First-principles data

At the rev-vdW-DF2//r2SCAN+rVV10 level, the etch step (*O)3SiF + H2O(g) + H2O(g) → (*O)2SiF(OH) + *OH + H2O(g) (H2O breaking the Si-O back bond, with a second H2O as the proton's relay) on α-cristobalite SiO$_2$(101) surface with 4.9 single silanols/nm² (lateral cell size: 1.63 nm²) (remark: not checked against measurements; a better way to the gas may need less) shows an E$_{des}$ of the gaseous product of 0.41 eV.